Computed values

rev-vdW-DF2 predicts that the reaction NiCp(NO)* → Ni(cyclo[CCHCHCHCH])(NO)* + H* on Ni/Si-terminated NiSi(111) precovered with 2.6 Si per nm² (A = 1.16 nm²) (remark: this method missed its lab check on clean surfaces' barriers; it binds differently on the clean surface) has an energy of the transition state less that on the clean surface, both relative to the gas of 0.52 eV.
optB88-vdW//rev-vdW-DF2 predicts that decomposition of adsorbed Rh(CH₂CHCH₂)(CO)₂ to adsorbed Rh(CH₂CHCH₂)(CO) and adsorbed CO on Rh(211) with 7.5 preadsorbed O atoms per nm² (A = 1.07 nm²) (remark: the same calculation in rev-vdW-DF2 missed its lab check on clean surfaces' barriers; the layer rearranges into a higher form than its reference, and a lower one may exist; it binds differently on the clean surface) has an energy of the transition state less that on the clean surface, both relative to the gas of 2.11 eV.
optB88-vdW//rev-vdW-DF2 predicts that the conversion of adsorbed (CH₃)₃CNH₂ to adsorbed CH₃C(CH₂)(CH₃)NH₂ plus adsorbed hydrogen on Ru(0001) covered beforehand by 1.3 DMBD per nm² (1.59 nm² cell, dmbd: 2,3-dimethylbutadiene) (remark: the same calculation in rev-vdW-DF2 missed its lab check on clean surfaces' barriers; the clean surface's cell may differ in width) has an energy of the transition state less that on the clean surface, both relative to the gas of 0.28 eV.
r²SCAN+rVV10//rev-vdW-DF2 gives the reaction Mo((CH3)3CN)2Cl2* + Zn* → Mo((CH3)3CN)2Cl* + ZnCl* on Mo(110) precovered with 14.3 Zn per nm² (1.75 nm² cell) (remark: the same calculation in rev-vdW-DF2 missed its lab check on clean surfaces' barriers; the clean surface was searched harder than the layer) an energy of the transition state less that on the clean surface, both relative to the gas of 4.01 eV.
optB88-vdW//rev-vdW-DF2 predicts that the reaction Ir(MeCp)(cod)* → Ir(cyclo[C(CH2)CHCHCHCH])(cod)* + H* on Ir(211) precovered with 7.7 CO per nm² (1.82 nm² cell, cod: 1,5-cyclooctadiene) (remark: the same calculation in rev-vdW-DF2 missed its lab check on clean surfaces' barriers; it binds differently on the clean surface) has an energy of the transition state less that on the clean surface, both relative to the gas of 2.68 eV.
r²SCAN+rVV10//rev-vdW-DF2 gives the reaction Cu(acac)2* → Cu(CH₃C(O)CHC(CH₂)O)(acac)* + H* on Al-terminated θ-CuAl₂(001) precovered with 2.7 CH₃CH(CH₂)CH₃ per nm² (1.83 nm² cell, acac: acetylacetonate) (remark: the same calculation in rev-vdW-DF2 missed its lab check on clean surfaces' barriers; the surface itself rearranges; the layer rearranges into a higher form than its reference, and a lower one may exist; the search may have missed a lower arrangement of the layer; the clean surface was searched harder than the layer) an energy of the transition state less that on the clean surface, both relative to the gas of -0.36 eV.
RPBE//rev-vdW-DF2 gives *Si₃H₈ decomposition to *SiH₃SiH₂ + *SiH₃ over the Si-terminated (10-12) facet of NbSi₂ already covered by 5.2 I adatoms per nm² (A = 1.53 nm²) (remark: DFT didn't follow the whole path; it binds differently on the clean surface; the clean surface's value is doubtful) an energy of the transition state less that on the clean surface, both relative to the gas of 2.03 eV.
r²SCAN+rVV10//rev-vdW-DF2 predicts that the reaction Si3H8* → SiH3SiHSiH3* + H* on Si-terminated C54-TiSi2(111) precovered with 3.9 (Cp) per nm² (A = 1.82 nm²) (remark: the same calculation in rev-vdW-DF2 missed its lab check on clean surfaces' barriers; the layer has a lower arrangement that the search missed; the surface itself rearranges; the layer rearranges into a higher form than its reference, and a lower one may exist; the barrier may be too low, as DFT didn't follow the whole path; the clean surface was searched harder than the layer; it binds differently on the clean surface; the clean surface's cell may differ in width; the clean surface's value is doubtful) has an energy of the transition state less that on the clean surface, both relative to the gas of 2.49 eV.
r²SCAN+rVV10//rev-vdW-DF2 predicts that the elementary step Al(CH₃)₂Cl* → Al(CH₃)₂* + Cl* on CoAl(110) (Al/Co termination, PF₃ precoverage 3.3 nm⁻²) (A = 0.91 nm²) (remark: the same calculation in rev-vdW-DF2 missed its lab check on clean surfaces' barriers; the energy of spin polarization is rev-vdW-DF2's; the saddle is mainly another motion than the bond's breaking; the slab's lower magnetic state isn't used; the clean surface's value is doubtful) has an energy of the transition state less that on the clean surface, both relative to the gas of 0.33 eV.
optB88-vdW//rev-vdW-DF2 predicts that AlCl₂F* dissociation to AlCl₂* + F* on the Al/Ir termination of IrAl(110), F-precovered at 11.7 nm⁻² (A = 1.02 nm²) (remark: the same calculation in rev-vdW-DF2 missed its lab check on clean surfaces' barriers; the layer has a lower arrangement that the search missed; the surface itself rearranges; the layer rearranges into a higher form than its reference, and a lower one may exist; may include a further rebuilding of the surface; only an estimate, as no saddle converged; the clean surface's value is doubtful) has an energy of the transition state less that on the clean surface, both relative to the gas of 0.95 eV.
RPBE//rev-vdW-DF2 predicts that *Al(C₂H₅)₃ decomposition to *Al(C₂H₅)₂ + *C₂H₅ over the Al-terminated (100) facet of RuAl already covered by 5.6 Cl adatoms per nm² (A = 1.07 nm²) (remark: the search may have missed a lower arrangement of the layer; it binds differently on the clean surface) has an energy of the transition state less that on the clean surface, both relative to the gas of -0.32 eV.
RPBE//rev-vdW-DF2 gives the elementary step TiF₂* → TiF* + F* on the Al termination of Al₃Ti(110) at 10.7 nm⁻² C precoverage (A = 1.4 nm²) (remark: the layer has a lower arrangement that the search missed; the saddle has no imaginary mode on a rigid slab; the surface itself rearranges; counts from the reactant's rearranged layer; the top may be too high, as its layer is in a higher form than the reactant's; may include a further rebuilding of the surface; the saddle is mainly another motion than the bond's breaking) an energy of the transition state less that on the clean surface, both relative to the gas of -2.66 eV.
rev-vdW-DF2 predicts that the reaction CoH(PF3)4* + H* → Co(PF3)4* + H2* on Co/Si-terminated CoSi(100) precovered with 10.2 H per nm² (1.56 nm² cell) (remark: this method missed its lab check on clean surfaces' barriers; the clean surface's cell may differ in width) has an energy of the transition state less that on the clean surface, both relative to the gas of 0.55 eV.
optB88-vdW//rev-vdW-DF2 gives the reaction TiBr4* → TiBr3* + Br* on Al-terminated γ-TiAl(110) precovered with 6.6 C2H5 per nm² (A = 1.37 nm²) (remark: the same calculation in rev-vdW-DF2 missed its lab check on clean surfaces' barriers; the barrier may be too high, as the path starts above the reactants' lowest state; the surface itself rearranges; the layer rearranges into a higher form than its reference, and a lower one may exist; may include a further rebuilding of the surface; it binds differently on the clean surface) an energy of the transition state less that on the clean surface, both relative to the gas of 3.36 eV.
r²SCAN+rVV10//rev-vdW-DF2 predicts that the reaction SiI* + H* → HI* + Si* on Si-terminated TaSi2(10-12) precovered with 7.9 Si per nm² (A = 1.53 nm²) (remark: the same calculation in rev-vdW-DF2 missed its lab check on clean surfaces' barriers; the clean surface's value is doubtful) has an energy of the transition state less that on the clean surface, both relative to the gas of -0.13 eV.
optB88-vdW//rev-vdW-DF2 gives the dissociation of adsorbed Si₂H₆ into adsorbed SiH₃SiH₂ and H on Br-covered, Si-terminated tetragonal MoSi₂(112) (6.5 Br nm⁻²) (A = 1.24 nm²) (remark: the same calculation in rev-vdW-DF2 missed its lab check on clean surfaces' barriers; the layer has a lower arrangement that the search missed; the surface itself rearranges; it binds differently on the clean surface) an energy of the transition state less that on the clean surface, both relative to the gas of 0.50 eV.